Simulation summary

Crystal  Space group  Case  Theory  Lowest zone-center optical phonon frequency (negative if imaginary) [cm⁻¹]
AgHg2InS4  Pmn21  -  MACE-MPA-0+D3(BJ) (machine-learned potential)  18.50
In3Al2Sb4As  Imm2  -  DFT (PBEsol)  35.06
VPbO2  R-3m  -  MACE-MPA-0 (machine-learned potential)  -29.89
Pd2Cu3Au3  P2/m  -  MACE-MPA-0 (machine-learned potential)  30.17
IrCu6  R-3m  -  SevenNet-l3i5 (machine-learned potential)  36.97
Na2AlH5  P4/mmm  -  PET-OMAD-S (machine-learned potential)  -257.3
Pd4Al3Ga3  Pm  Pm chemical order, 61% hetero-pairs  PET-OMAD-S (machine-learned potential)  62.94
PdAgZnTl  F-43m  -  hybrid DFT (HSE06)  82.29
IrNi4  I4/mmm  -  DFT-LDA  112.2
SrGeF  R-3m  -  DFT-LDA  93.84
Mg6CdAl  P4/mmm  -  DFT (PBEsol)  84.28
Ca3W2O7  I4/mmm  -  DFT (PBEsol)  -73.88
MnGaAl  P42/mmc  -  SevenNet-l3i5 (machine-learned potential)  97.06
Y4CuSeS2  P2/m  -  MACE-MPA-0 (machine-learned potential)  80.08
Ni4InSn2Sb  Pmm2  -  PET-OMat-S (machine-learned potential)  58.91
Li4YSc3Te8  C2/m  -  DFT (PBEsol)  48.28